Simulation summary

At the GGA-PBE level, ruthenium cobalt silicide (RuCo₃Si₈) (space group Cmmm, orthorhombic) (-0.75% (001) biaxial strain) shows a density of electronic states g(E) within roughly 0.4 eV on either side of the Fermi level of 0.397 states/eV per atom.